Calculated properties

r2SCAN+rVV10 predicts that a free-standing (111) film of 2 cation layers cut from polar orthorhombic (Pca21) Hf0.5Zr0.5O2 (polar axis c, Hf and Zr in alternate planes, with 1 × (F⁻ added on the positive face and O replaced by F on the negative face) per 45 Å² cell) (remark: not checked against measurements; the k-mesh can miss a band edge) has an ionisation energy EI on the P+ side of 7.57 eV, an IP on the negative side of the polarization of 7.03 eV, an E_vac − E_CBM at the positive polar face of 3.32 eV, an EA (negative polar face) of 2.79 eV and a computed band gap Eg (counting any surface states) of 4.25 eV.

HSE06 on r2SCAN geometries gives an O atom (bonded to 1 In and 3 Zn; to 2 In and 2 Zn without the defect; 2.86 Å from the defect) at an O vacancy holding one H (charge -1; as H on metal; the missing O was bonded to 3 In and 1 Ga; nearest metals Ga at 2.0 Å, In at 2.2 Å, In at 2.3 Å, In at 2.7 Å and In at 3.0 Å) in reduced-density amorphous InGaZnO₄ (ρ = 5.53 g cm⁻³) (remark: such values missed their lab check; a learned potential made the glass; metals trap two of the electrons, and in HSE06 such forms are almost never as stable as charge +1) a NQCC C_Q for ¹⁷O of 3.54 MHz.

PBEsol gives NbRh₃ in P6₃/mmc, hexagonal (r2SCAN structure) a specific Sharvin conductance, (0001) plane of 0.806 ×10¹⁵ S/m², a specific Sharvin conductance, (101̄0) plane of 0.735 ×10¹⁵ S/m², a specific Sharvin conductance, (112̄0) plane of 0.730 ×10¹⁵ S/m² and a specific Sharvin conductance, (101̄1) plane of 0.857 ×10¹⁵ S/m².

ωB97X-D3(BJ) predicts that gaseous LaCl3(NHMe2)⁻ (doublet, anion of: trichloro(dimethylamine)lanthanum) has a Hirshfeld spin population on the dimethylamine ligand of 0.05.

harmonic transition-state theory on rev-vdW-DF2 gives H atom transfer from adsorbed SiH₂Cl to the Si-terminated NiSi₂(111) surface, leaving SiHCl* (remark: this method missed its lab check on barriers) a log10(k1/s⁻¹), forward step, T = 200 °C of 5.0, a log10(k1/s⁻¹), forward step, T = 300 °C of 6.2, a log10(k1/s⁻¹), forward step, T = 400 °C of 7.1 and a log10 of the reverse rate constant in s⁻¹ at 300 °C, per site at unit coverages of 6.9.

HSE06 ΔSCF on r2SCAN geometries predicts that a Zn atom (with a share of the trapped electrons; neighbours O at 2.00, 2.02 and 2.07 Å; nearest metal Ga at 2.38 Å; 3.23 Å from the defect) at interstitial H (charge -1; as a hydroxyl; nearest metals Ga at 2.3 Å, Zn at 2.4 Å, Ga at 2.7 Å, Ga at 2.8 Å and Zn at 2.9 Å) in a-GaZnO (Ga:Zn = 1:2) (remark: not checked against measurements; a learned potential made the glass; metals trap two of the electrons, and in HSE06 such forms are almost never as stable as charge +1; without the cell's charged background, about 0.2 eV higher per unit of positive charge) has a Zn 2p binding energy relative to the average for zinc in the defect-free film of -0.42 eV.

LDA predicts that rutile TiO2 with 1 Al for Ti and 1 F for O in 8 formula units (lowest arrangement found, (110) film clamped to the lattice of RuO2, space group Cm, the ideal rutile cell's axes a ≤ b, single domain at 0 K and fixed strain) (remark: the same calculation in r2SCAN+rVV10 missed its lab check; the cell is polar, so this may be a frozen ferroelectric's response; r2SCAN+rVV10 missed a lab check of how strain shifts anatase's soft mode; undoped rutile TiO2 comes out much too soft) has a change in out-of-plane polarization from 0 to 1 MV/cm, for the softer sign of the field of 14.88 μC cm⁻² and an out-of-plane energy storage density at 1 MV/cm (softer polarity) of 6.61 J/cm³.

PBE0-D3(BJ) on r2SCAN+rVV10 geometries gives the reaction Hf-O + H2O → Hf-OH + H-O of one molecule with one Hf-O bond in Hf₂Si₂O₅N₂ (amorphous) (at one 2.21 Å bond picked for a low transition state, with the attacked Hf bonded to 6 O, and the leaving O to 3 Hf at angles of 99° and 137° to the bond) (remark: a learned potential made the glass) a computed E_LUMO − E_HOMO at Γ for the starting cell without the molecule of 4.85 eV and a computed Γ-point electronic gap of the cell in the initial state (molecule in place, not yet reacted) of 4.91 eV.